First-principles data

hexagonal CuGdO₂ (P6₃/mmc, #194), (10-10) face, CuO₂-terminated, with 2 Gd beneath; r2SCAN; sphere-integrated magnetic moment of the topmost gadolinium atoms: 6.81 μ_B